Simulation summary

MACE-MPA-0 (machine-learned potential) run on tetragonal CaRhBi₂ [P4/nmm, No. 129] finished: cell volume per atom = 26.6 Å³/atom
DFT-LDA run on anti-ReO3 Cu₃N, F_N center, on 1 of 8 sublattice sites (remark: doubtful: it includes the strain energy of another functional's geometry) finished: substitution energy = -1.44 eV
PBEsol+D3(BJ) run on In2GaP2As [Cm] finished: theoretical band-gap energy = 0.34 eV
HISS run on tetragonal Ta₅W₄Zn [P4/mmm, No. 123] finished: theoretical band-gap energy = 0.00 eV
GGA-PBEsol run on monoclinic NiFe₂Se₄ [C2/m, No. 12], (001) slab, 5.2 Å thick film finished: workfunction = 4.88 eV
DFT-LDA run on monoclinic Hf₄Zr₂CO₂ [C2/m, No. 12] (remark: doubtful: it includes the strain energy of another functional's geometry) finished: heat of formation = -1.56 eV/atom
r²SCAN run on Hf3Ta2NbC6 [P-1] finished: unit-cell edge length a = 3.211 angstrom, b-axis length = 5.580 angstrom, unit-cell edge length c = 8.498 angstrom
GGA-PBEsol run on tetragonal YCu₄Zn₂ [I4/mmm, No. 139], (101) slab, 7.8 Å thick film finished: N(E) within ~0.2 eV of EF = 0.554 states/eV per atom
mBEEF run on orthorhombic ordered CdS₀.₆Se₀.₂Te₀.₂ [Imm2, No. 44], (100) slab, 8.5 Å thick film finished: theoretical band-gap energy = 1.47 eV
SOGGA run on MgLa2RhO6 [P21/c] finished: net spin moment = 0.10 μB per atom
HSE12s run on cubic OsSi [Pm-3m, No. 221] finished: N(E) within ~0.4 eV of EF = 0.107 states/eV per atom
GGA-PBEsol run on LaCoIr [Imma] finished: speed of sound (longitudinal, polycrystalline) = 4.227 km/s, shear sound speed (polycrystalline) = 1.952 km/s, Debye temperature from elastic constants = 254.8 K
WC run on Au3AgZn4 [R-3m], (11-20) surface, 4.4 Å film finished: N(E) within ~0.2 eV of EF = 0.377 states/eV per atom
GGA-PBEsol run on tetragonal Cr₃Si₄ [I4/mmm, No. 139], (110) slab, 10.7 Å thick film finished: N(E) within ~0.2 eV of EF = 0.524 states/eV per atom
GGA-PBEsol run on orthorhombic Pd₆Al₅ [Immm, No. 71], (001) slab, 19.3 Å thick film finished: N(E) within ~0.2 eV of EF = 0.389 states/eV per atom
HSE run on rhombohedral LaZrN₂ [R-3m, No. 166], C_N center, on 1 of 14 sublattice sites finished: N(E) within ~0.4 eV of EF = 0.223 states/eV per atom
GGA-PBEsol run on tetragonal MnFe₂Al [I4/mmm, No. 139], Sn_Al center, on 1 of 8 sublattice sites (remark: doubtful: the moment doesn't fit the electron count, so bands are partly filled on this k-mesh) finished: total magnetization of the cell = 0.595 μ_B, maximum local spin moment = 2.323 μ_B
DFT-LDA run on BaZrPd2Sb2 [P-3m1], (10-10) surface, 11.8 Å film finished: surface formation energy = 1.32 J/m²
HSE run on Fr₂PtI₆, (111)-oriented slab, approximately 13 Å thick, indexed in the ordered unit cell, with Cs on the outermost Fr sites finished: IP = 6.04 eV
SevenNet-l3i5 (machine-learned potential) run on tetragonal ZrNi₂Si₂ [I4/mmm, No. 139], Au_Ni center, on 1 of 10 sublattice sites finished: substitution energy = 1.59 eV
HISS+SOC run on Sc6Zn5Sn, (010) film, about 7 Å thick ({110} on the underlying cubic axes) finished: theoretical band-gap energy = 0.00 eV
HSE run on Mn2Ga2Ge [P-3m1], (10-10) surface, 3.5 Å film finished: N(E) within ~0.2 eV of EF = 0.317 states/eV per atom, DOS spin polarization near EF = 0.72 %, maximum local spin moment = 3.931 μ_B
HSE06+D3(BJ) run on tetragonal PH₄I [P4/nmm, No. 129] finished: theoretical largest spacing between adjacent energy levels near the Fermi level = 4.830 eV, theoretical HOMO-LUMO gap = 4.830 eV
DFT-LDA run on rhombohedral Sr₄IrO₆ [R-3c, No. 167], Sn_Ir center, on 1 of 4 sublattice sites finished: total magnetization of the cell = 3 μ_B, maximum local spin moment = 0.607 μ_B
HSE run on tetragonal Ti₂PtNiGe₂ [P-4m2, No. 115], Bi_Ge center, on 1 of 8 sublattice sites finished: theoretical largest spacing between adjacent energy levels near the Fermi level = 0.390 eV, theoretical HOMO-LUMO gap = 0.000 eV
GGA-PBEsol run on Zr2Ta2AlC3 [P3m1], B substituting for C (site 4 of 6), 1 in 24 finished: N(E) within ~0.4 eV of EF = 0.320 states/eV per atom
r2SCAN+SOC run on tetragonal Y₂Pd₂In [P4/mbm, No. 127], (100) slab, 7.7 Å thick film finished: workfunction = 3.12 eV
HSE run on tetragonal NbV₄Mn₅ [P4/mmm, No. 123], (101) slab, 5.6 Å thick film finished: N(E) within ~0.2 eV of EF = 0.472 states/eV per atom
HISS run on Sr2AsI [R-3m], (11-20) surface, 4.6 Å film finished: theoretical smallest direct gap = 2.026 eV
r²SCAN run on monoclinic CaSn₂Sb₂ [P2₁/m, No. 11] (remark: doubtful) finished: N(E) within ~0.4 eV of EF = 0.399 states/eV per atom
PBEsol+D3(BJ) run on monoclinic ordered Cs₀.₄Li₀.₆Br [C2/m, No. 12], (010) slab, 6.5 Å thick film finished: theoretical band-gap energy = 3.90 eV
r2SCAN+rVV10 run on monoclinic Y₆SbTe₃S₂ [C2/m, No. 12], (010) slab, 12.3 Å thick film finished: N(E) within ~0.2 eV of EF = 0.502 states/eV per atom